First-principles data

Compound; Space group; System; Functional; Remark; Result
Ga5AlAs6; P31m; neutral Ga on the As site (site 2 of 3), 36-atom cell, chemical potentials of the pure elements; r2SCAN+rVV10; doubtful: it includes the strain energy of another functional's geometry; formation energy 2.55 eV
NiAgCu3; R3m; -; PET-OMat-S (machine-learned potential); -; bulk elastic modulus 138 GPa
SnGe5; P-4m2; P substituting for Ge (site 3 of 6), 1 in 20; r2SCAN; -; substitution energy 0.61 eV
RhAl3; P6_3/mmc; -; PBEsol; -; min. optical phonon freq. at Γ (imag. as negative) 87.14 cm-1
Sr2PbZr3F18; Immm; -; SOGGA11; -; calculated band gap 4.70 eV
cobalt distannide (CoSn2); I4/mcm; -; TM; -; density of states N(E) averaged over approximately E_F ± 0.4 eV 0.526 states/eV per atom
MoPt6Pd; P4/mmm; -; r2SCAN; -; "lattice constant a 3.928 Å; length of lattice vector c 7.867 Å"
MgCd3Ta2Pd18; I4mm; -; r2SCAN+D3(BJ)-ATM; -; calculated band gap 0.00 eV
RbAlS2; Ama2; (1 1 0)-oriented surface, film thickness 13.1 Å; HSE12+SOC; doubtful: it includes the strain energy of another functional's geometry; surface energy σ 0.56 J/m2
HfZrCTe; P-3m1; neutral Te on the Hf site, supercell size: 32 atoms; r2SCAN; -; "mean radial shift ⟨Δr⟩ of the defect's first neighbours (negative if inward) 0.211 Å; largest atomic shift in the host crystal 0.223 Å"
Sc2As; P-62m; neutral As-site vacancy (site 1 of 2), 27-atom simulation cell, Sc-rich chemical potentials; r2SCAN; -; formation energy 1.14 eV
TaIrCoAl; R3m; Ge substitutional on Al, 1-in-8 replacement; PBEsol; -; substitution energy 1.57 eV